Compound; Space group; Case; Method; E_form [eV]
Al₄La₃O₁₂Sr; P4/mmm; neutral vacancy on the O sublattice, O-rich limit; DFT-r2SCAN; 0.06
O₁₃Pb₃Ru₄; Pmma; neutral vacancy on the O sublattice, O-rich limit; DFT-r2SCAN; 1.65
CaBe2N2; P4/mbm; neutral N vacancy, N-rich; DFT-r2SCAN; 4.28
Cd2SnGeP4; I-4; neutral Cd vacancy, Cd-rich; DFT-r2SCAN; 2.93
Hf₃N₄Sc; Pm3̄m; neutral vacancy on the N sublattice, N-rich limit; DFT-r2SCAN; 3.59
BeRh₃Y; Pm3̄m; neutral vacancy on the Y sublattice, Y-rich limit; DFT-r2SCAN; 2.37
LiSbTe₂; P3̄m1; neutral vacancy on the Sb sublattice, Sb-rich limit; r²SCAN+rVV10; 1.18
N₂₀Sc₄Ti₁₅W; P4/m; neutral vacancy on the N sublattice, N-rich limit; DFT-r2SCAN; 1.38
BaGa2Se3S; Ama2; neutral Ga vacancy, Ga-rich; DFT-r2SCAN; 4.44
FO₄Pa₂; R3̄m; neutral vacancy on the O sublattice, O-rich limit; DFT-r2SCAN; 5.71
BaCdSe₂; Pnma; neutral vacancy on the Se sublattice, Se-rich limit; r²SCAN+rVV10; 2.73
AlCTi₂; R3̄m; neutral vacancy on the Al sublattice, Al-rich limit; DFT-r2SCAN; 2.73